First-principles data

crystal; symmetry; method; mass density [g/cm^3]; ΔE vs. competing phases [meV per atom]; DOS at EF [per eV per atom]
MoOsIr intermetallic; P21/m; DFT-r2SCAN; 18.27; -12; 0.58